DFT results

Formula & Symmetry & Functional & Minimum optical phonon frequency ω_min at the Γ point (imaginary modes negative) [cm^-1] \\
\hline
ordered Ta0.5Nb0.5Pd & P4mm, tetragonal & PBEsol & 132.2 \\
TiFeCoSi & F-43m & PBEsol & 245.2 \\